Calculated properties

crystal  case  theory  result
aqueous [VCl5(H2O)]  octahedral, singlet  B3LYP-D4/C-PCM with no outer waters  minimum bond length r_min(V–Cl) 2.153 angstrom; maximum V–Cl bond length 2.246 angstrom; r(V–O_water) 2.215 angstrom
VO2Cl2(OH)²⁻ (aq)  singlet, trigonal-bipyramidal structure  B3LYP-D4/C-PCM with no outer waters  minimum bond length r_min(V–Cl) 2.411 angstrom; maximum V–Cl bond length 2.521 angstrom; V–oxo bond length 1.629 angstrom; V–O(hydroxide) bond distance 1.901 angstrom